wurtzite AlN [P63mc], B on Al's site next to Li on Al's site by HSE06 hybrid DFT => binding energy (positive means attraction) for Fermi level in the middle of the gap 0.18 eV, binding energy (positive means attraction) for Fermi level at the conduction band minimum 0.18 eV, binding energy (positive means attraction) for neutral pair from neutral constituents 0.52 eV
YAuSn [P63mc], (10-10) surface, ending in half a plane of Y over AuSn by r2SCAN meta-GGA => change in distance of the outermost Y atoms from the slab midplane on relaxation -0.56 Å
calcium aluminum telluride (CaAl2Te4) [No. 125], Ca-on-Al antisite (Ca_{Al}), Wyck. 2d, x/a = 0.75, y/b = 0.25, z/c = 0.5 by r2SCAN+rVV10 with HSE06 band edges (remark: further charges may be stable) => (0/-) level relative to the valence band maximum 0.27 eV, (0/-) level's depth below the conduction band minimum 1.71 eV
mercury beryllium sulfide (HgBeS2) [No. 122], S-on-Hg antisite (S_{Hg}) by r2SCAN with HSE06 band edges => emission FWHM at 300 K for hole capture in charge state -1 0.53 eV
titanium tantalum nitride (Ti4TaN4) [No. 87] by r2SCAN meta-GGA => closest Ti–N contact distance 2.07 Å, closest Ta–N contact distance 2.13 Å
Zr2ON2 [No. 1], S replacing N (S_{N}), position 1a, x/a = 0.49, y/b = 0.8, z/c = 0.52 by HSE06 hybrid DFT => (+/0) level relative to the valence band maximum 2.64 eV, (+/0) level's depth below the conduction band minimum 0.01 eV
Y2Co(SO4)2(TeO3)2(001) [No. 2], Y-terminated, with O beneath by r2SCAN+U => on-site magnetic moment μ of the outermost Co atoms 2.53 μ_B
alpha-Al2O3 [R-3c], Ge on Al's site next to Ti on Al's site by r2SCAN meta-GGA (remark: some electrons of Ge_Al–Ti_Al(-3) may be the host's own) => (2-/3-) level relative to the valence band maximum 6.96 eV, (3-/4-) level relative to the valence band maximum 7.12 eV
LaAgOTe [No. 129], vanadium replacing La by r2SCAN with HSE06 band edges (remark: further charges may be stable) => number of unpaired electrons in the 0 charge state 2, number of unpaired electrons in the -1 charge state 3, number of unpaired electrons in the -2 charge state 4
La2ZnPtO6 [P21/c], interstitial H by HSE06 hybrid DFT => (+/-) level relative to the valence band maximum 2.32 eV, (+/-) level's depth below the conduction band minimum 1.03 eV
monoclinic HfO2 [P21/c], N on O's site next to S on O's site by r2SCAN meta-GGA (remark: N_O–S_O(+7) has rearranged away from the named sites; N_O–S_O(+7) may not be converged; a level of N_O–S_O may be missing) => metastable (7+/6+) level relative to the valence band maximum 1.26 eV
monoclinic Y4Al2O9(20-1), terminated by half a layer of AlO2, with half a layer of Y4O5, half a layer of AlO2 and AlO2 beneath by r2SCAN meta-GGA => change in distance of the outermost Al atoms from the slab midplane on relaxation -0.31 Å
intermetallic Th7Ir3(10-11) [No. 186], Ir-terminated, with 2 Th (out of 3 Th) and 2 Th beneath by r2SCAN meta-GGA => E_vac − EF 3.12 eV
InGaN2 [Pmc21], In vacancy by r2SCAN with HSE06 band edges => ZPL of the conduction-band-to-defect transition (initial charge state +3) 0.84 eV, Franck–Condon relaxation energy on electron trapping by the +3 charge state 0.46 eV, mean phonon energy of the q → q − 1 electron-capture transition with q = +3 65 meV, lower limit on the Huang–Rhys factor for electron capture by a center of charge +3 7.0, classical barrier for nonradiative electron capture in the +3 charge state 0.08 eV
NiCoCr4S8 [F-43m], (310) surface, ending in half a plane of S over Cr (out of NiCoCr2), half a plane of S, half a plane of Cr2S4, half a plane of S, NiCoCr (out of NiCoCr2), half a plane of S and Cr2S4, from the bulk band edges by r2SCAN meta-GGA => ionization energy 5.86 eV
lanthanum manganese gallium oxide (La3MnGa5O14) [No. 150], (10-10)-oriented surface, O-terminated, with La beneath by r2SCAN+U => change in distance of the outermost O atoms from the slab midplane on relaxation -0.18 Å
LiNbCl6 [R-3], W on Nb's site by HSE06 hybrid DFT (remark: further charges may be stable; The perfect crystal gains by a distortion that a defect or a carrier set off in another calculation, so it is probably unstable at 0 K, and these numbers are for the undistorted form) => (+/0) level relative to the valence band maximum 1.92 eV, (+/0) level's depth below the conduction band minimum 1.21 eV, (0/-) level relative to the valence band maximum 2.91 eV, (0/-) level's depth below the conduction band minimum 0.22 eV
RhRuS4 [P21/c], (001) surface, ending in 2 S over RhRu by r2SCAN meta-GGA => on-site magnetic moment μ of the outermost Rh atoms 0.23 μ_B
SrB2S4 [P21/c], N on S's site, site 4e at 0.47 0.2 0.06 by r2SCAN with HSE06 band edges => number of unpaired electrons in the +1 charge state 0.00, number of unpaired electrons in the 0 charge state 1, number of unpaired electrons in the -1 charge state 0.00
Cu2SiO3(051) [No. 44], CuO-terminated, with half a layer of O and Si beneath, from the bulk band edges by HSE06 hybrid DFT => ionization energy 6.38 eV
Ca5MgIn4 [P4/mmm], (001) surface, ending in Ca over In, Ca, In, Ca and In and, on the other side, ending in Mg over Ca by r2SCAN meta-GGA => average surface energy 0.68 J m-2, azimuthally averaged mean surface stress (tensile > 0) 0.8 N/m
Nb7Te12 [C2/m] by r2SCAN+rVV10 => exfoliation energy normalised by in-plane area 26.0 meV Å⁻², energy of exfoliation 49 meV atom⁻¹, exfoliation energy from a more stable stacking 26.6 meV Å⁻², N(EF) of the monolayer 0.53 per eV per atom, work function of the layer 5.30 eV
Ga3Al2P3S3 [Pmm2], Ga on Al's site by r2SCAN with HSE06 band edges => (+/0) level relative to the valence band maximum 0.19 eV, (+/0) level's depth below the conduction band minimum 2.48 eV
serrabrancaite (MnPO4·H2O), (001)-oriented surface, terminated by half a layer of Mn, with O beneath, from the bulk band edges by HSE06 hybrid DFT => ionization energy 8.47 eV